According to optB88-vdW, ordered Hf0.5Zr0.5SeTe (P-3m1, no. 164) has a volume of 28.1 Å³ per atom.